[HISS] Ga2Rh4Mg5 in P-1, #2, (001)-oriented surface, 7.5 Å film (remark: doubtful: it includes the strain energy of another functional's geometry): surface energy = 1.66 J/m²
[HSE06] ZnTe in Pmmn, #59, (010)-oriented surface, 13.2 Å film (remark: doubtful: it includes the strain energy of another functional's geometry): surface energy = 0.12 J/m² [experimental value: ZnTe (F-43m): surface energy 0.56 J/m² ((110) face, fracture energy, fracture experiments)]
[r2SCAN] Pt2Fe in I4_1/amd, #141, (001)-oriented surface, 17.2 Å film: surface energy = 2.36 J/m²
[r2SCAN+SOC] CuScSSe in C2/m, #12, (100)-oriented surface, 12.4 Å film (remark: doubtful: it includes the strain energy of another functional's geometry): surface energy = 0.39 J/m²
[optPBE-vdW] Mg3Ba in P6_3/mmc, #194, (0001)-oriented surface, 8.0 Å film (remark: doubtful: it includes the strain energy of another functional's geometry): surface energy = 0.52 J/m²
[LDA] ZnHg2Te3 in P3m1, #156, (11-20)-oriented surface, 9.0 Å film (remark: doubtful: it includes the strain energy of another functional's geometry): surface energy = 0.28 J/m²
[WC] ScGeO in P4/nmm, #129, (100)-oriented surface, 7.4 Å film (remark: doubtful: it includes the strain energy of another functional's geometry): surface energy = 1.20 J/m²
[LDA] GaIr2Ta in I4/mmm, #139, (100)-oriented surface, 4.0 Å film (remark: doubtful: it includes the strain energy of another functional's geometry): surface energy = 2.80 J/m²
[MACE-MPA-0 (machine-learned potential)] CuPtZr4 in P4/mmm, #123, (110)-oriented surface, 7.0 Å film: surface energy = 1.56 J/m²
[PBEsol] Ga2Rh2Y in P4/nmm, #129, (100)-oriented surface, 4.2 Å film: surface energy = 1.47 J/m²
[r2SCAN] InLa8Mg2 in C2/m, #12, (001)-oriented surface, 22.8 Å film: surface energy = 0.92 J/m²
[PBEsol] L12 SnPd3, (311)-oriented surface, 6.0 Å film: surface energy = 1.68 J/m²
[HSEsol] Pd2B in Pnnm, (010) surface, 10.2 Å film (remark: doubtful: it includes the strain energy of another functional's geometry): surface energy = 1.83 J/m²
[PBEsol] Zn2MgP2 in P-3m1, #164, (11-20)-oriented surface, 7.8 Å film: surface energy = 0.87 J/m²
[r2SCAN+rVV10] In2S3 in Imm2, (110) surface, 11.2 Å film (remark: doubtful: it includes the strain energy of another functional's geometry): surface energy = 0.54 J/m²
[LDA] RuRb2Cl4Br2 in I4/mmm, #139, (100)-oriented surface, 14.2 Å film (remark: doubtful: it includes the strain energy of another functional's geometry): surface energy = 0.21 J/m²